Simulation summary

Formula & System & Functional & Mean Yb-O bond length [angstrom] & Mean ligand-bridged Yb–Yb distance [angstrom] & Smallest intermolecular F–C separation [angstrom] & Closest intermolecular F···F contact [angstrom] & Smallest intermolecular F–H separation [angstrom] \\
\hline
solid Yb2(dme)2(C3HF6O)6 (C3HF6O has SMILES [O-]C(C(F)(F)F)C(F)(F)F) & P21/c molecular crystal, primitive cell of 2 formula units, disorder represented by an ordered model & rev-vdW-DF2 & 2.241 & 3.762 & 2.94 & 2.67 & 2.47 \\